Calculations on the (01-12) facet of InCr3VTe8 [R3m, no. 160] (outermost layer 2 Te, subsurface CrTe2) with r2SCAN+rVV10 yield a work function φ of 5.26 eV. Calculations on C6H6NNaO3S [P2_1/c, no. 14] with r2SCAN+rVV10 yield an E_exf of 10.0 meV/Å², an exfoliation energy of 8 meV per atom, a single-layer ionization energy (IE) of 4.95 eV and an electron affinity (EA) of a single layer of 1.32 eV. With PBE0, we obtain for an Al dopant on a Zr site neighboring a Si dopant on a Hf site in HfZrO4 [Pc, no. 7] (ordered alloy phase) (remark: the host may rearrange around Al_Zr–Si_Hf(+1)) an E_bind (positive = bound) for Al_Zr^× + Si_Hf^• -> (Al_Zr-Si_Hf)^• of 0.52 eV. Calculations on the (110) facet of YbNi4Au [F-43m, no. 216] (outermost layer half a plane of Ni, subsurface YbNi2Au) with r²SCAN yield an azimuthally averaged tensile surface stress of 1.5 N/m. With r2SCAN with HSE06 band edges, we obtain for a N dopant on a S site in Ag2ZnSiS4 [Pc, no. 7] (at (0.61, 0.13, 0.01) on Wyckoff site 2a, growth optimized to form this defect) (remark: further charges may be stable) a ΔE_f(q = +2) with the Fermi energy at the VBM of 3.19 eV, a ΔE_f(q = +1) with the Fermi energy at the VBM of 3.38 eV, a ΔE_f(q = 0) with the Fermi energy at the VBM of 3.59 eV and a ΔE_f(q = -1) with the Fermi energy at the VBM of 3.73 eV. With r2SCAN+U, we obtain for the (010) facet of Cu3Cr4(PO4)6 [P-1, no. 2] (outermost layer O, subsurface CrO2, from the bulk band edges) an ionisation energy of 6.88 eV. Calculations on interstitial Sc in SrSc2S4 [Pnma, no. 62] with r2SCAN with HSE06 band edges (remark: further charges may be stable) yield a photoluminescence linewidth at room temperature for recombination of a valence-band hole with the defect in charge state +2 of 0.41 eV. With r²SCAN, we obtain for the (100) facet of YNiGa [Pnma, no. 62] (outermost layer half a plane of Y, subsurface Y) a work function φ of 2.81 eV.